1. ordered Cd0.75Zn0.25S0.5Te0.5 [P3m1, no. 156]: HSE06 hybrid DFT average electron effective mass 0.15 m_e
2. ordered Cs0.5K0.5LiCdO2 [Cm, no. 8]: mBJ average electron effective mass 0.50 m_e
3. SrPb2Te3 [P-3m1]: DFT-LDA average electron effective mass 0.16 m_e
4. AgAu2VSe4 [P-42m]: HSE06 hybrid DFT average electron effective mass 1.72 m_e
5. ordered Hg0.4Zn0.6S0.8Se0.2 [Cm, no. 8]: r2SCAN+D4 average electron effective mass 0.12 m_e
6. calcium hafnium zirconium nitride Ca3HfZr2N6 [C2/m, no. 12]: vdW-DF3-opt2 (remark: doubtful) average electron effective mass 0.26 m_e
7. TaO2I [Cmcm], sheet, 2 layers: DFT-LDA average electron effective mass 0.29 m_e
8. ordered K2LiAl0.5Ga0.5P2 [I222, no. 23]: HSE06 hybrid DFT average electron effective mass 0.68 m_e
9. AlAsS4 [I-4, no. 82]: r2SCAN meta-GGA average electron effective mass 0.75 m_e
10. ordered NbCoSi0.25Ge0.75 [P-43m, no. 215]: r2SCAN meta-GGA average electron effective mass 0.26 m_e
11. MgPbS2 [C2/m]: mBEEF average electron effective mass 0.35 m_e
12. GeO [Pca21, no. 29], isolated sheet, 1 ML: r2SCAN+rVV10 average electron effective mass 0.95 m_e
13. calcium magnesium sulfide Ca5MgS6 [C2/m, no. 12]: r2SCAN+D3(BJ) (remark: doubtful) average electron effective mass 0.43 m_e
14. gamma-Cl2Pd, isolated sheet, thickness of 2 layers: r2SCAN+rVV10 average electron effective mass 0.75 m_e
15. barium gallium aluminum telluride BaGaAlTe4 [P4/nbm, no. 125]: BEEF-vdW average electron effective mass 0.28 m_e
16. ordered Mg0.5Hg0.5S [Cm, no. 8]: HISS average electron effective mass 0.20 m_e
17. CdPb3SSe3 [Imm2, no. 44], isolated sheet, thickness of 2 layers: r2SCAN+rVV10 average electron effective mass 0.25 m_e
18. AsPRh [P21, no. 4]: rev-vdW-DF2 average electron effective mass 1.54 m_e
19. sodium tantalum nitride NaTaN2 [I-42d, no. 122]: r2SCAN+D3(BJ)-ATM average electron effective mass 0.71 m_e
20. Ga2Te3Se2 [C2/m]: HSE06+D3(BJ) average electron effective mass 0.27 m_e
21. yttrium scandium indium selenide Y2ScIn3Se6 [C2/m, no. 12]: DFT-LDA (remark: doubtful) average electron effective mass 0.77 m_e
22. ordered In0.6Al0.4P [Cm, no. 8]: HSEsol average electron effective mass 0.33 m_e
23. InGa2Te2Se [Cm]: TASK average electron effective mass 0.34 m_e
24. In2Al3Sb5 [Imm2]: DFT (PBEsol) average electron effective mass 0.05 m_e